compound; symmetry; case; theory; remark; result
monoclinic La2IrRhAu; #6; -; hybrid DFT (HSE06); -; calculated band gap Eg 0.00 eV
Ba6Au3Sb2As; Immm; -; MGGAC; doubtful; directionally averaged hole effective mass (harmonic mean) 0.499 m_0
orthorhombic Nb5Cr(010) surface; #65; 13.4 Å film; hybrid DFT (HSE06); doubtful: it includes the strain energy of another functional's geometry; surface energy γ 2.20 J/m2
orthorhombic Ag2BiO3; #34; bromine atom occupying an oxygen lattice site (site 1 of 3), 1 in 12; optB88-vdW; -; "net spin magnetisation per cell 1.001 μ_B; largest on-site spin moment 0.134 μ_B"
RbKLi2Se2; P4mm; Bi substituting for Se (site 2 of 2), 1 in 8; HSE12; doubtful: the run may have ended in a false, metastable or unconverged electronic or spin state; "calculated largest energy gap near the Fermi level 1.759 eV; calculated E_LUMO − E_HOMO 0.000 eV"
triclinic La2IrAgZn; #2; -; HSE12; -; density of states within about 0.4 eV of the Fermi energy 0.502 states/eV per atom
monoclinic Bi5SbSe3Te6; #8; 2D sheet, 2 layers; rVV10; doubtful; ionization potential 5.43 eV
rocksaline MgMoN2; -; tin atom occupying a magnesium lattice site, 1 in 8; PBEsol+DMFT; -; "largest lasting magnetic moment of any d shell in the paramagnetic regime 0.037 μ_B; max. instantaneous d moment 1.678 μ_B"
K2RuCl4Br2; I4/mmm; (101) surface, 11.4 Å film; hybrid DFT (HSE06); -; largest on-site spin moment 1.563 μ_B
monoclinic Pb4SnSTe4(010) surface; #8; 9.1 Å film; HSE03; -; ionization potential 4.84 eV
Ge8S3Se4Te; Pm; -; rSCAN; -; "calculated largest energy gap near the Fermi level 1.037 eV; calculated E_LUMO − E_HOMO 1.037 eV"
trigonal ordered Pb2SnSe2.5Te0.5; #156; sodium atom occupying a lead lattice site (site 1 of 4), 1 in 12; DFT-PBEsol; -; calculated E_LUMO − E_HOMO 0.000 eV
orthorhombic PbO2; #62; bromine atom occupying an oxygen lattice site (4-fold site), 1 in 16; DFT (r2SCAN); -; "unit-cell parameter a 9.745 Å; unit-cell edge length b 3.445 Å; length of lattice vector c 5.663 Å; avg. dopant–NN distance (4 neighbors) 2.830 Å; relative change in volume per atom 18.12 %"
monoclinic VCo2Ni3; #8; -; DFT-PBEsol; doubtful; volume 10.6 A^3/atom
tetragonal CoPt4Ni4(100) surface; #139; 15.8 Å film; hybrid DFT (HSE06); doubtful: it includes the strain energy of another functional's geometry; surface energy γ 1.82 J/m2
LuYO4; Cm; -; r²SCAN+D3(BJ)-ATM; -; directionally averaged hole effective mass (harmonic mean) 2.086 m_0
clinohedrite (CaH2ZnSiO5); -; neutral hydrogen monovacancy (site 2 of 2), 40-atom cell; r²SCAN50; -; "calculated E_LUMO − E_HOMO 6.717 eV; net spin magnetisation per cell 1 μ_B; largest on-site spin moment 0.415 μ_B"
Sc5Pd4Al; -; (101)-oriented film, about 10 Å thick ({510} on the underlying cubic axes); r²SCAN-L; -; density of states within about 0.2 eV of the Fermi energy 0.771 states/eV per atom
tetragonal Pt2Pd; #139; -; DFT (r2SCAN); -; "unit-cell parameter a 2.781 Å; length of lattice vector c 11.74 Å"
4H-Ag; -; substitutional hafnium impurity (site 1 of 2), 1 in 36; AM05; -; density of states within about 0.4 eV of the Fermi energy 0.321 states/eV per atom
monoclinic FeNiSe4; #14; -; DFT-PBEsol; -; shortest interatomic distance d_min 2.332 Å
HfPtGe; Pnma; neutral Ge-on-Pt antisite, 24-atom cell; DFT-PBEsol; -; calculated E_LUMO − E_HOMO 0.000 eV
rhombohedral MgY3N(10-10) surface; #167; 5.9 Å film; DFT (r2SCAN); -; density of states within about 0.2 eV of the Fermi energy 0.881 states/eV per atom
tetragonal Hf4FeGa; #124; tin atom occupying a gallium lattice site, 1 in 4; DFT (LDA); -; density of states within about 0.4 eV of the Fermi energy 1.079 states/eV per atom